Simulation summary

Q: What does r2SCAN give for C on N's site at the I2 stacking fault on (0001) in InN (P6_3mc, no. 186) (net charge -1 e)?
A: The Bader charge of C (on the site nearest the fault plane) is -1.48 e, the distance from C to its nearest atom (on the site nearest the fault plane) is 2.152 Å, the Bader charge of C (far from the fault) is -1.51 e and the distance from C to its nearest atom (far from the fault) is 2.148 Å.

Task: estimate the RPBE//rev-vdW-DF2 result for CH3CH2OH adsorbed on Ru(0001) precovered with 1.9 (Cp) per nm² (1.59 nm² cell) (remark: the same calculation in rev-vdW-DF2 missed its lab check on clean surfaces; the clean surface's cell may differ in width).
Answer: change in adsorption energy from the clean surface (positive if weaker) 0.35 eV

Q: What does PBE0-D3(BJ)//ωB97X-D3(BJ) give for the dissociation of an isolated POCl molecule into PCl and O⁻ upon capture of a free electron (remark: not checked against measurements)?
A: The thermochemical threshold energy at 0 K is 4.90 eV.

Task: estimate the optB88-vdW//rev-vdW-DF2 result for the CoCl2 adsorbate on the Al/Co-terminated CoAl(110) facet (remark: the same calculation in rev-vdW-DF2 missed its lab check).
Answer: adsorption energy (negative if bound) -2.95 eV and formation energy (against Co(s), HCl(g) and H2(g)) -1.67 eV

Q: What does harmonic transition-state theory on optB88-vdW//rev-vdW-DF2 give for the fragmentation CH3NH(a) → CH3(a) + NH(a) on (10-11)-oriented ε-TaN with nitrogen termination (remark: the same calculation in rev-vdW-DF2 missed its lab check on barriers)?
A: The log10 of the forward rate constant in s⁻¹ (200 °C) is 0.0, the log10 of the forward rate constant in s⁻¹ (300 °C) is 2.3, the log10 of the forward rate constant in s⁻¹ (400 °C) is 3.9 and the log10 of the backward rate constant in s⁻¹ (300 °C, per site at unit coverages) is -8.3.

Task: estimate the transition-state theory on PBEsol with r2SCAN+rVV10's prefactor result for a single Cu adatom on 1 ML pseudomorphic Cu/Ir(111) (remark: not checked against measurements; the added element's arrangement is assumed; only a scale, as the barrier is under 3 kT).
Answer: rate per path of hopping in the easiest direction (250 °C) 2.1e+11 s⁻¹ and rate per path of hopping in the easiest direction (400 °C) 3.6e+11 s⁻¹

Q: What does r2SCAN give for an O vacancy holding one H (charge 0; as H on metal; the missing O was bonded to 3 Ga; nearest metals Ga at 1.8 Å, Ga at 1.8 Å, Ga at 2.5 Å, Ga at 3.1 Å and Ga at 3.4 Å) in Ga2O3 with an amorphous structure (remark: not checked against measurements; a learned potential made the glass; this form is never the stable one in HSE06)?
A: The standard deviation of the whole ESR pattern from In, Ga and H hyperfine splittings is 109.0 mT, the standard deviation of the whole ESR pattern from In, Ga and H hyperfine splittings (without the nucleus that adds most) is 16.0 mT and the participation ratio of the spin (as a share of a cell of about 180 atoms) is 0.032.

Q: What does r2SCAN+rVV10 give for the reaction C4H7O* + H2 → butanal + H* at a full inhibitor layer of butanal (bound by butanal → C4H7O* + ½ H2; 4.0 per nm²) on bare W(110) (1.48 nm² cell) (remark: this method missed its lab check on layers' densities and losses)?
A: The reaction energy (from the separated reactants to the adsorbed products) is -1.06 eV, the reaction energy (from the separated reactants to the separated products) is 1.38 eV, the reaction energy (from the separated reactants to the separated products, with the surface annealed) is 1.15 eV and the desorption energy of the gaseous product is 2.44 eV.

Task: estimate the transition-state theory on ωB97M-V//r2SCAN+rVV10 result for dimethylbis(methylcyclopentadienyl)hafnium adsorbed on a full inhibitor layer of bis(dimethylamino)dimethylsilane (bound by SiMe2(NMe2)2 + H* → SiC4H12N* + C2H7N; 1.7 per nm²), less one molecule per cell, on amorphous HfO2 with 6.7 OH per nm² (1.19 nm² cell) (remark: not checked against measurements; one patch of a glass that a learned potential made; with estimated vibrations).
Answer: Arrhenius activation energy of molecular desorption (250 °C) 1.33 eV, log10 of the rate constant of molecular desorption in s⁻¹ (150 °C) 2.5, log10 of the rate constant of molecular desorption in s⁻¹ (250 °C) 5.6 and log10 of the rate constant of molecular desorption in s⁻¹ (350 °C) 7.6

Q: What does B2GP-PLYP-D3(BJ)//ωB97X-D3(BJ) give for I-atom loss on electron ionization of gaseous AlBrI (products: AlBr⁺ + I + 2 e⁻) (remark: not checked against measurements)?
A: The thermochemical threshold energy at 0 K is 10.59 eV.

Task: estimate the HSE06 ΔSCF on r2SCAN geometries result for a Zn atom (neighbours O at 1.90, 1.98 and 2.05 Å; H at 1.63 Å; nearest metal In at 3.26 Å; 1.63 Å from the defect) at an O vacancy holding two H (charge 0; as two H on metals; the missing O was bonded to 1 In, 1 Ga and 1 Zn; nearest metals Zn at 2.6 Å, In at 2.6 Å, Ga at 2.7 Å, Zn at 2.9 Å and Zn at 3.2 Å) in a-InGaZnO4 (low density, 5.53 g/cc) (remark: not checked against measurements; a learned potential made the glass).
Answer: core-level Zn 2p binding-energy shift (relative to its element's mean in the defect-free film) -0.12 eV

Q: What does r2SCAN give for an In atom (bonded to 6 O at 2.11 to 2.29 Å) in amorphous indium-gallium oxide (1:1 In:Ga) (defect-free quenched configuration #4) (remark: such values missed their lab check, which had only other elements; a learned potential made the glass; the sign means little, as η is near 1)?
A: The quadrupole coupling C_Q of ¹¹⁵In is -175 MHz and the field-gradient asymmetry η is 0.94.

Task: estimate the rev-vdW-DF2 result for the reaction NH3* + Cl* → NH2* + HCl* on Ni/Si-terminated NiSi(010) (axes b < a < c) (remark: not checked against measurements).
Answer: reaction energy (each species adsorbed separately) 1.24 eV

Task: estimate the PBE0-D4//rev-vdW-DF2 result for gaseous ZnCl2 in the saturated vapor over solid ZnCl2 (framework structure, space group I-42d, 2 formula units per primitive cell) (remark: the same calculation in rev-vdW-DF2 missed its lab check on differences between like compounds; melting and decomposition are ignored).
Answer: mole fraction (at the temperature where the vapor pressure is 1 Torr) 0.99

Q: What does PBEsol ΔSCF on HSE06 geometries give for an O atom (bonded to 2 Si at 1.64 to 1.71 Å with an angle of 134°; 2.8 Å from the defect's centre; 2.1 Å into the Si from the interface) at a regular Si-Si bond with added H (charge +1; 1.9 Å into the Si from the interface) in a stack of model 2 of the SiO2/Si(001) interface (remark: atoms' shifts narrowly missed their lab check; one small model of the interface; includes this model's interface dipole)?
A: The core-level O 1s binding-energy shift (relative to the mean line inside the amorphous SiO2 without the defect) is -0.84 eV, the initial-state part of the O 1s shift (relative to the mean line inside the amorphous SiO2 without the defect) is 0.89 eV and the final-state (screening) part of the O 1s shift (relative to the mean line inside the amorphous SiO2 without the defect) is -1.73 eV.

Task: estimate the r2SCAN+rVV10 result for an inhibitor layer of butanethiol (bound by BuSH + OH* → C4H9S* + H2O) on hydroxylated hexagonal La2O3(0001) slab with a surface OH concentration of 10.0 nm⁻² (inhibitor coverage 0.8 nm⁻² (molecules), 1.20 nm² cell) (remark: the slab has a lower form).
Answer: highest occupied level of the slab (relative to vacuum) -4.62 eV and lowest unoccupied level of the slab (relative to vacuum) -0.83 eV

Task: estimate the r2SCAN+rVV10 result for the reaction Si2H6(g) → Si2H5* + H* (dissociative adsorption) at the two atoms of one dimer (bare Si and bare Si) on otherwise Cl-terminated Si(001)-(2×1) (lateral cell area of 2.36 nm²).
Answer: length of the new Si-Si bond in the product 2.36 Å and length of the new H-Si bond in the product 1.49 Å

Task: estimate the optB86b-vdW on r2SCAN geometries result for vacancy-mediated migration of Fe in TiN (Fm-3m, no. 225) (replacing titanium, with a titanium-site vacancy as its partner).
Answer: magnetic moment of Fe (in the lowest state) 2.86 μB

Task: estimate the r2SCAN result for interstitial F at the Σ7 (321)[-111] symmetric tilt grain boundary in CsCl-type RuAl (area per solute atom of 1.00 nm²) (remark: not checked against measurements; the host has moments that may be an artifact).
Answer: Rice-Wang change in the work of separation per solute atom (negative if embrittling) (solute left where the cleavage finds it) -2.41 eV, change in the work of separation per area (solute left where the cleavage finds it) -0.39 J/m² and free-surface segregation energy from an interstitial site in bulk RuAl (negative if bound) (solute left where the cleavage finds it) -4.60 eV

Q: What does r2SCAN give for C replacing O next to Zr replacing Si in alpha-quartz SiO2 (charge +2, C1 symmetry, local vibrational mode: the only one, mainly a stretch of O-C) (remark: its lab check passed, but had no case like this)?
A: The harmonic wavenumber is 1543 cm-1, the harmonic wavenumber (¹³C in place of ¹²C at the defect's C) is 1506 cm-1 and the harmonic wavenumber (¹⁸O in place of ¹⁶O at an O 1.27 Å from the defect's C) is 1511 cm-1.

Task: estimate the HSE06 result for Si on Ga's site next to interstitial H in zinc-blende GaP (F-43m) (in its lowest form at each charge) (remark: not checked against measurements).
Answer: change in formation energy at a hydrostatic volume change of -1.5% (charge 0) -20 meV, change in formation energy at a hydrostatic volume change of +1.5% (charge 0) 18 meV, change in formation energy at -2% biaxial strain in the (001) plane in the most favourable orientation (charge 0) -30 meV, change in formation energy at +2% biaxial strain in the (001) plane in the most favourable orientation (charge 0) 28 meV, change in formation energy at -1% strain under uniaxial stress along [110] in the most favourable orientation (charge 0) -17 meV and change in formation energy at +1% strain under uniaxial stress along [110] in the most favourable orientation (charge 0) -2 meV

Q: What does r2SCAN+rVV10 give for polar orthorhombic (Pca21) ZrO2 with C on 3.12% of the cation sites (stress-free, one quasi-random Zr31CO64 cell, uniform polarization reversal with oxygen crossing the cation planes, through Pbcm) (remark: this method missed its lab check; real films switch at far lower fields)?
A: The intrinsic coercive field from the path's steepest slope (forward) is 20.8 MV/cm and the intrinsic coercive field from the path's steepest slope (backward) is 30.8 MV/cm.

Task: estimate the a collision-limit estimate on ωB97M-V//PBE0-D3(BJ) with Lindemann falloff result for the gas-phase reaction HfCl4 → HfCl3 + Cl (remark: not checked against measurements).
Answer: log10 of an upper bound on the rate constant in s⁻¹ (300 °C, in 100 Pa of N2) -28.7

Task: estimate the harmonic transition-state theory on RPBE//rev-vdW-DF2 result for the reaction CH3C(O)CHC(CH2)O* + O* → CH2C(O)CHC(CH2)O* + OH* on Co(0001) (remark: the barrier may be too low, as DFT didn't follow the whole path).
Answer: log10 of the forward rate constant in s⁻¹ (200 °C, per site at unit coverages) 3.6, log10 of the forward rate constant in s⁻¹ (300 °C, per site at unit coverages) 5.2, log10 of the forward rate constant in s⁻¹ (400 °C, per site at unit coverages) 6.3 and log10 of the backward rate constant in s⁻¹ (300 °C, per site at unit coverages) 8.5